Simulation summary

| Crystal | Space group | System | Theory | Remark | Result |
|---|---|---|---|---|---|
| NH2 on the Al/Ni-terminated (110) surface of NiAl at an initial NH coverage of 6.4 nm⁻² | - | 0.94 nm² cell | rev-vdW-DF2 | - | shortest interfacial N–Al bond, adsorbate N to surface Al 1.92 angstrom; shortest interfacial N–Ni bond, adsorbate N to surface Ni 2.06 angstrom; r(N–H) within the adsorbate 1.02 angstrom |
| amorphous ternary oxide containing indium and gallium in a mole ratio of 1 to 5 | - | Ga atom (bonded to 5 O; 2.99 Å from the defect) at an O vacancy with two H 4.2 and 7.2 Å away (charge +2; as one H on metal and a hydroxyl; the missing O was bonded to 3 Ga; the metals nearest to the vacant site are Ga at 1.9 Å, Ga at 2.2 Å, Ga at 2.3 Å, Ga at 3.0 Å and Ga at 3.0 Å) | HSE06 on r2SCAN geometries | such values missed their lab check; a learned potential made the glass | gallium-71 quadrupolar coupling C_Q -8.0 MHz |
| amorphous ternary oxide containing indium and gallium in a mole ratio of 1 to 1 | - | Ga atom (neighbours O at 1.81, 1.83, 1.84 and 1.89 Å; nearest metal In at 2.97 Å; 2.3 Å from the defect) at an O vacancy (charge +2; the missing O was bonded to 1 In and 2 Ga; nearest metals Ga at 2.2 Å, Ga at 2.3 Å, In at 2.5 Å, Ga at 2.8 Å and Ga at 3.6 Å) | r²SCAN | such values missed their lab check; a learned potential made the glass | gallium-71 quadrupolar coupling C_Q -21.0 MHz; η_Q 0.80 |
| an O vacancy with added 2 Cl near the interface of SiO2 on Si(001) (model 2) | - | 0.8 Å into the Si from interface 1 | HSE06 | one site in one model | net spin magnetic moment in charge state -1 1 μB; Hirshfeld spin population of the most spin-polarized atom, Si, charge state -1 0.33 μB |
| Mg3CdTe4 | P-43m | point defect Nb_Cd, an ordered alloy | HSE06 | - | d_NN(Nb–Te) at q = +1 2.77 angstrom; Nb displacement from the ideal lattice site, charge state +1 0.01 angstrom; d_NN(Nb–Te) at q = 0 2.81 angstrom; Nb displacement from the ideal lattice site, charge state 0 0.15 angstrom |
| La2O3(0001) (hexagonal phase, clean surface) | - | C atom (in CHO2; bonded to H and 2 O) of reacted HCOOH (split into CHO2 (on La) and H (on O)), coverage 0.83 per nm² | r2SCAN on r2SCAN+rVV10 geometries | other products may be lower; a little less sure, as it converged slowly | Bader charge of C with the core hole (hole charge included) 0.48 e; core-hole-induced increase in the adsorbate's Bader electron count (overestimates CT) 0.22 |
| parallel bilayer of GaSe-type InS on ZrSe2 in AbC AbbA stacking | - | sites lettered from the bottom, anions in capitals, strained to a common lattice | rev-vdW-DF2 | not checked against measurements | VBM relative to the vacuum level above -5.917 eV; conduction band minimum relative to the top vacuum level -5.347 eV |
| NH3 on RuAl(110) with mixed Al/Ru termination | - | 1.01 nm² cell | optB88-vdW//rev-vdW-DF2 | not checked against measurements | E_ads per adsorbate at 1.0 nm⁻² (average, negative = bound) -1.05 eV; E_ads per adsorbate at 2.0 nm⁻² (average, negative = bound) -0.99 eV; E_ads per adsorbate at 3.0 nm⁻² (average, negative = bound) -0.91 eV; E_ads per adsorbate at 3.9 nm⁻² (average, negative = bound) -0.85 eV; E_ads per adsorbate at 4.9 nm⁻² (average, negative = bound) -0.76 eV; E_ads per adsorbate at 5.9 nm⁻² (average, negative = bound) -0.70 eV |
| hafnium zirconate (HfZrO4) | Pc | H_i–Mg_Hf center, net spin 0 μB at charge +1 and 1 μB at charge 0 | HSE06 | one charge is never the lowest (negative U); one vibration describes it poorly; from an extrapolated curve; such values missed their lab check | Huang–Rhys factor S for relaxation in charge state +1 from the geometry of charge state 0 41; Huang–Rhys factor S for relaxation in charge state 0 from the geometry of charge state +1 120 |
| pristine Mo(110) | - | O atom (bonded to C and Si, and to Mo of the surface; one of 2 alike) of intact adsorbed (3-aminopropyl)triethoxysilane, coverage 0.65 per nm² | PBEsol ΔSCF on r2SCAN+rVV10 geometries | not checked against measurements | core-level O 1s binding-energy shift (relative to O bonded to C and Si in gaseous APTES, after adding the adsorbate-free surface's work function) 0.44 eV |
| bare GaAs(110) | - | C atom (in C6H18HfN3; bonded to 3 H and N; one of 6 alike) of the adsorbed product of the step Hf(NMe2)4 → Hf(NMe2)3* + NMe2*, coverage 0.74 per nm² | PBEsol ΔSCF on r2SCAN+rVV10 geometries | not checked against measurements; the product may have lower forms | C 1s CLS referenced to C bonded to 3 H and N in free Hf(NMe2)4, average of 8 like atoms -0.34 eV |
| wurtzite-structure AlN containing 8.33 at.% zinc and 8.33 at.% hafnium relative to total cations | - | (0001) film at -3% biaxial strain, one quasi-random Al40Zn4Hf4N48 cell, uniform polarization reversal through the layered hexagonal structure | r²SCAN | not checked against measurements | energy barrier for polarization reversal 587.9 meV per formula unit; energy of the switched state referenced to the as-built state, dopants staying on the same sites 5.4 meV per formula unit; half the switched polarization along c 141.6 μC/cm² |
| polar orthorhombic (Pca21) Hf0.5Zr0.5O2 with Sc on 12.5% of the cation sites and Mo on 6.25% of the cation sites | - | stress-free, one quasi-random Hf13Zr13Sc4Mo2O64 cell, uniform polarization reversal through the tetragonal structure | r2SCAN+rVV10 | - | average displacement of the anions with respect to the cations 0.534 angstrom; path-averaged dynamical charge of the anion -1.94 e |
| an extra F atom in amorphous Ta36Si14N50 | - | in one cell, at the most stable site, with nearby atoms Ta 2.14, Ta 2.21, N 2.57 Å away, without zero-point energy | r²SCAN | not checked against measurements; a most stable site has a host atom moved to another place, and a lower one may have been missed; a learned potential made the glass | dissolution energy per atom from gaseous F2 at the most stable site -4.27 eV |
| 3C-carborundum | - | point defect Mn_Si, 3C polytype, charge +1, spin 1, about Td symmetry, nucleus: Si with 4 C at 1.88 to 1.89 Å, 4.36 Å from the atom with the most spin, mean of 6 alike | DD-PBE0 on HSE06 geometries | may be spin-contaminated | Voronoi atomic spin population ρ 0.000 electrons |
| wurtzite-structure AlN containing 8.33 at.% magnesium and 8.33 at.% zirconium relative to total cations | - | (0001) film at -1% biaxial strain, one quasi-random Al40Mg4Zr4N48 cell, lowest unconstrained path found for polarization reversal in 48 formula units | r2SCAN+rVV10 | - | cell volume per cation at the saddle point 21.91 Å3; axial ratio c/a of the saddle-point configuration 1.631; calculated band gap E_g (at the transition state) 2.99 eV |